Simulation summary

Task: estimate the B3LYP-D4/C-PCM with 12 explicit outer waters result for [CrO3(C2H5NO2)] dissolved in water (tetrahedral, singlet, ligand bound by 1 carboxyl O, protonated at amine N; ligand, in any protonation state: glycinate).
Answer: mean length of the Cr–O bonds to the ligand's carboxyl donors 1.854 Å, average Cr–O distance to the oxo ligands 1.595 Å, number of hydrogen bonds donated to outer-sphere water molecules 2 and no. of H-bonds accepted from outer H₂O 4